wurtzite ZnO (space group P63mc), vacancy of Zn, charge -1, spin 1/2, about Cs symmetry, nucleus: Zn with 4 O at 1.96 to 1.99 Å, 3.55 Å from the atom with the most spin, mean of 2 alike | DD-PBE0 on HSE06 geometries | zinc-67 nuclear quadrupole coupling constant (NQCC) 3.64 MHz | atomic spin population (Voronoi partitioning) -0.001 electrons